Calculated properties

TlHIBr (space group Ima2) by MACE-MPA-0 (machine-learned potential) -> bulk modulus B0 10 GPa
RhLiNa₂H₆ (space group P3̄m1) by AM05 -> bulk modulus B0 19 GPa
SnGe2SiS8 (space group P-4) by r²SCAN -> bulk modulus B0 23 GPa
NiIrMo₂ (space group Pmmm) by GGA-PBEsol -> bulk modulus B0 299 GPa
MgZn3Ge4As8 (space group P1) by PET-OMat-S (machine-learned potential) -> bulk modulus B0 56 GPa
Nb2FeMn (space group Fm-3m) by HSEsol (remark: doubtful) -> bulk modulus B0 124 GPa
YNi4Sn (space group Cmmm) by HSE -> bulk modulus B0 140 GPa
AlSrF₆ (space group Fm3̄m) by HSEsol -> bulk modulus B0 54 GPa
Fr2MgZnI6 (space group P-3m1) by PET-MAD-S 1.6+D3(BJ) (machine-learned potential) -> bulk modulus B0 17 GPa
Ni₂CuMo (space group Pmm2) by MACE-MPA-0 (machine-learned potential) -> bulk modulus B0 189 GPa
AgCaSrSb (space group F4̄3m) by AM05 -> bulk modulus B0 39 GPa
Pb₃P₄ (space group P4̄3m) by PET-OMat-S (machine-learned potential) -> bulk modulus B0 31 GPa
AlGa₅InP₇ (space group R3m) by PET-MAD-S 1.6 (machine-learned potential) -> bulk modulus B0 76 GPa
Pt₂TiHfCa (space group I4̄m2) by PET-OMAD-S (machine-learned potential) -> bulk modulus B0 117 GPa
AuPtY₂ (space group Fm3̄m) by GGA-PBEsol -> bulk modulus B0 109 GPa
Ti3PtB4 (space group Pmmm) by PET-OMat-S (machine-learned potential) -> bulk modulus B0 223 GPa
CdGeTeO₆ (space group P312) by MACE-MPA-0 (machine-learned potential) -> bulk modulus B0 116 GPa
Zn₂BeHgS₄ (space group R3m) by PET-OMat-S (machine-learned potential) -> bulk modulus B0 66 GPa
Ni2AuAg3 (space group P4/mmm) by GGA-PBEsol -> bulk modulus B0 155 GPa
ordered GaP₀.₂₅As₀.₅Sb₀.₂₅ (space group I4̄) by PET-OMAD-S (machine-learned potential) -> bulk modulus B0 62 GPa
SbSeI (space group P63mc) by PET-OMat-S+D3(BJ) (machine-learned potential) -> bulk modulus B0 23 GPa
ordered Hg₀.₈Zn₀.₂S₀.₈Se₀.₂ (space group R3m) by MACE-MPA-0 (machine-learned potential) -> bulk modulus B0 50 GPa
Cs₂SiCl₆ (space group Fm3̄m) by MACE-MPA-0 (machine-learned potential) -> bulk modulus B0 8 GPa
Bi₂PbO₄ (space group R3̄m) by rVV10 -> bulk modulus B0 67 GPa
Lu2Rh2Sb (space group Immm) by PET-OMat-S (machine-learned potential) -> bulk modulus B0 114 GPa
Nb₂Ba₂O₇ (space group C2/m) by PET-OMAD-S (machine-learned potential) -> bulk modulus B0 51 GPa
Al₃CoRu₂ (space group P4/mmm) by r²SCAN -> bulk modulus B0 211 GPa
Na4LiI5 (space group R-3m) by GGA-PBEsol -> bulk modulus B0 18 GPa
AgPd₂B (space group R3m) by GGA-PBEsol -> bulk modulus B0 145 GPa
Al₃As₂Sb (space group Pmn2₁) by PET-MAD-S 1.6 (machine-learned potential) -> bulk modulus B0 61 GPa
Al₂MgGeN₄ (space group I4̄2m) by vdW-DF-cx -> bulk modulus B0 167 GPa
CuRhZrSi₂ (space group I4̄m2) by GGA-PBEsol -> bulk modulus B0 182 GPa